Calculated properties

Task: estimate the PBEsol result for a (010) film of Ni3AsS (about 13 Å thick (on the ordered crystal's own axes)).
Answer: average DOS within approximately ±0.2 eV of the Fermi level 0.734 states/eV per atom

Task: estimate the r2SCAN+SOC result for the SrCu4Sn2 (101) surface (I4/mcm) (14.0 Å film).
Answer: average DOS within approximately ±0.2 eV of the Fermi level 0.342 states/eV per atom

Task: estimate the PBEsol result for the (110) surface of V3P (I-4) (13.1 Å film).
Answer: average DOS within approximately ±0.2 eV of the Fermi level 0.966 states/eV per atom

Q: What does LDA give for BaRhCu2 (R3m)?
A: The average DOS within approximately ±0.2 eV of the Fermi level is 0.506 states/eV per atom and the Fermi-surface average of v_F is 5.010 10⁵ m/s.

Q: What does PBEsol give for the Mo2CoNiSi2 (11-20) surface (R3m) (5.8 Å film)?
A: The average DOS within approximately ±0.2 eV of the Fermi level is 0.921 states/eV per atom.

Q: What does r2SCAN+SOC give for LaYAgAl (P4mm)?
A: The average DOS within approximately ±0.2 eV of the Fermi level is 0.674 states/eV per atom and the Fermi-surface average of v_F is 3.434 10⁵ m/s.

Q: What does HSE06 give for the (110) surface of Pt4Ag (I4/m) (13.3 Å film)?
A: The average DOS within approximately ±0.2 eV of the Fermi level is 0.721 states/eV per atom.

Task: estimate the LDA result for the SnAu (110) surface (Pm-3m) (7.4 Å film).
Answer: average DOS within approximately ±0.2 eV of the Fermi level 0.476 states/eV per atom

Task: estimate the AM05 result for the Mg4Pd2Ag3 (10-10) surface (P-3m1) (7.8 Å film) (remark: doubtful).
Answer: average DOS within approximately ±0.2 eV of the Fermi level 0.346 states/eV per atom

Task: estimate the HISS result for the Ca2Pd6Si (0001) surface (R-3m) (20.2 Å film).
Answer: average DOS within approximately ±0.2 eV of the Fermi level 0.263 states/eV per atom

Task: estimate the r²SCAN result for the (11-20) surface of FeCoNi2 (P-3m1) (4.9 Å film).
Answer: average DOS within approximately ±0.2 eV of the Fermi level 0.950 states/eV per atom, spin polarisation of the electronic states near the Fermi level -67.25 % and largest on-site spin moment 3.277 μ_B

Task: estimate the r2SCAN+D3(BJ) result for the Sc4AgCu (110) surface (P4/mmm) (6.9 Å film).
Answer: average DOS within approximately ±0.2 eV of the Fermi level 1.141 states/eV per atom, spin polarisation of the electronic states near the Fermi level 5.61 % and largest on-site spin moment 0.284 μ_B